First-principles data

r²SCAN gives Al4Sc5 [P63/mcm, #193] a Sc 3d contribution to N(EF) in states per eV per Sc atom of 1.13 and an Al 3p contribution to N(EF) in states per eV per Al atom of 0.30. r²SCAN gives Sr3Zn2Sn3 [Cmcm] a Sr 4d contribution to N(EF) in states per eV per Sr atom of 0.086, a Zn 3d contribution to N(EF) in states per eV per Zn atom of 0.002, a Sn 5s contribution to N(EF) in states per eV per Sn atom of 0.011 and a Sn 5p contribution to N(EF) in states per eV per Sn atom of 0.068. r²SCAN gives Zn4Cu2Mg [I4/mmm, #139] a Cu 3d contribution to N(EF) in states per eV per Cu atom of 0.081 and a Zn 3d contribution to N(EF) in states per eV per Zn atom of 0.006. r²SCAN predicts that Mg2Ag2F7 [Fd-3m, #227] has an Ag 4d contribution to N(EF) in states per eV per Ag atom of 0.85 and a F 2p contribution to N(EF) in states per eV per F atom of 0.099. r²SCAN+U predicts that TaMnNiO6 [P42nm, #102] has a Ni 3d contribution to N(EF) in states per eV per Ni atom of 0.084, a Mn 3d contribution to N(EF) in states per eV per Mn atom of 0.022, a Ta 5d contribution to N(EF) in states per eV per Ta atom of 0.008 and an O 2p contribution to N(EF) in states per eV per O atom of 0.051. r²SCAN gives Ga3Pt2RuSc3 [P-62m, #189] a Sc 3d contribution to N(EF) in states per eV per Sc atom of 0.64, a Ru 4d contribution to N(EF) in states per eV per Ru atom of 0.58, a Pt 5d contribution to N(EF) in states per eV per Pt atom of 0.15, a Ga 4s contribution to N(EF) in states per eV per Ga atom of 0.018 and a Ga 4p contribution to N(EF) in states per eV per Ga atom of 0.51. r²SCAN gives Zn5PtY6 [Cmmm, #65] an Y 4d contribution to N(EF) in states per eV per Y atom of 0.97, a Pt 5d contribution to N(EF) in states per eV per Pt atom of 0.12 and a Zn 3d contribution to N(EF) in states per eV per Zn atom of 0.015. r²SCAN gives Sn2GaPt9 [P4/mmm, #123] a Pt 5d contribution to N(EF) in states per eV per Pt atom of 0.53, a Ga 4s contribution to N(EF) in states per eV per Ga atom of 0.001, a Ga 4p contribution to N(EF) in states per eV per Ga atom of 0.018, a Sn 5s contribution to N(EF) in states per eV per Sn atom of 0.00 and a Sn 5p contribution to N(EF) in states per eV per Sn atom of 0.025. r²SCAN gives CaY2Rh3 [P4/mmm] a Ca 3d contribution to N(EF) in states per eV per Ca atom of 0.19, an Y 4d contribution to N(EF) in states per eV per Y atom of 0.32 and a Rh 4d contribution to N(EF) in states per eV per Rh atom of 0.30. r²SCAN gives MnCrVNb [F-43m, #216] a Nb 4d contribution to N(EF) in states per eV per Nb atom of 0.45, a V 3d contribution to N(EF) in states per eV per V atom of 0.45, a Cr 3d contribution to N(EF) in states per eV per Cr atom of 0.52 and a Mn 3d contribution to N(EF) in states per eV per Mn atom of 0.36. r²SCAN gives Hf3Mn8Ga [P3m1] a Hf 5d contribution to N(EF) in states per eV per Hf atom of 0.60, a Mn 3d contribution to N(EF) in states per eV per Mn atom of 0.53, a Ga 4s contribution to N(EF) in states per eV per Ga atom of 0.021 and a Ga 4p contribution to N(EF) in states per eV per Ga atom of 0.20. r²SCAN+rVV10 predicts that Bi2Ag3Ba [C2/m, #12] has a Ba 5d contribution to N(EF) in states per eV per Ba atom of 0.25, an Ag 4d contribution to N(EF) in states per eV per Ag atom of 0.056, a Bi 6s contribution to N(EF) in states per eV per Bi atom of 0.022 and a Bi 6p contribution to N(EF) in states per eV per Bi atom of 0.51. r²SCAN predicts that In4La5 [C2/m, #12] has a La 5d contribution to N(EF) in states per eV per La atom of 0.73, a La 4f contribution to N(EF) in states per eV per La atom of 0.063, an In 5s contribution to N(EF) in states per eV per In atom of 0.016 and an In 5p contribution to N(EF) in states per eV per In atom of 0.39. r²SCAN predicts that LaAu2Ga2 [P4/nmm] has a La 5d contribution to N(EF) in states per eV per La atom of 0.99, a La 4f contribution to N(EF) in states per eV per La atom of 0.11, an Au 5d contribution to N(EF) in states per eV per Au atom of 0.13, a Ga 4s contribution to N(EF) in states per eV per Ga atom of 0.053 and a Ga 4p contribution to N(EF) in states per eV per Ga atom of 0.51. r²SCAN predicts that ZnNi2Si2 [P-3m1, #164] has a Ni 3d contribution to N(EF) in states per eV per Ni atom of 0.25, a Zn 3d contribution to N(EF) in states per eV per Zn atom of 0.009 and a Si 3p contribution to N(EF) in states per eV per Si atom of 0.21. r²SCAN predicts that Rh5Mg2SiB2 [P4/mbm, #127] has a Rh 4d contribution to N(EF) in states per eV per Rh atom of 0.25, a Si 3p contribution to N(EF) in states per eV per Si atom of 0.10 and a B 2p contribution to N(EF) in states per eV per B atom of 0.078. r²SCAN predicts that ZnAu6Pt [I4/mmm, #139] has a Pt 5d contribution to N(EF) in states per eV per Pt atom of 0.32, an Au 5d contribution to N(EF) in states per eV per Au atom of 0.10 and a Zn 3d contribution to N(EF) in states per eV per Zn atom of 0.007. r²SCAN predicts that TiVW14 [Cmmm] has a Ti 3d contribution to N(EF) in states per eV per Ti atom of 0.36, a V 3d contribution to N(EF) in states per eV per V atom of 0.41 and a W 5d contribution to N(EF) in states per eV per W atom of 0.26. r²SCAN gives Ag3HfSc4 [P4/mmm, #123] a Sc 3d contribution to N(EF) in states per eV per Sc atom of 1.00, a Hf 5d contribution to N(EF) in states per eV per Hf atom of 1.23 and an Ag 4d contribution to N(EF) in states per eV per Ag atom of 0.057. r²SCAN predicts that Ni7Hf [Fm-3m, #225] has a Hf 5d contribution to N(EF) in states per eV per Hf atom of 0.21 and a Ni 3d contribution to N(EF) in states per eV per Ni atom of 0.95. r²SCAN gives In2Cu5Ni [P4/mmm, #123] a Ni 3d contribution to N(EF) in states per eV per Ni atom of 0.68, a Cu 3d contribution to N(EF) in states per eV per Cu atom of 0.088, an In 5s contribution to N(EF) in states per eV per In atom of 0.097 and an In 5p contribution to N(EF) in states per eV per In atom of 0.42. r²SCAN predicts that YCeSeS [R3m, #160] has a Ce 5d contribution to N(EF) in states per eV per Ce atom of 0.63, a Ce 4f contribution to N(EF) in states per eV per Ce atom of 0.76, an Y 4d contribution to N(EF) in states per eV per Y atom of 0.56, a Se 4p contribution to N(EF) in states per eV per Se atom of 0.056 and a S 3p contribution to N(EF) in states per eV per S atom of 0.044. r²SCAN predicts that WMoC2 [Imm2] has a W 5d contribution to N(EF) in states per eV per W atom of 0.067, a Mo 4d contribution to N(EF) in states per eV per Mo atom of 0.086 and a C 2p contribution to N(EF) in states per eV per C atom of 0.010. r²SCAN+rVV10 predicts that TaS2 [R-3m, #166] has a Ta 5d contribution to N(EF) in states per eV per Ta atom of 0.97 and a S 3p contribution to N(EF) in states per eV per S atom of 0.17.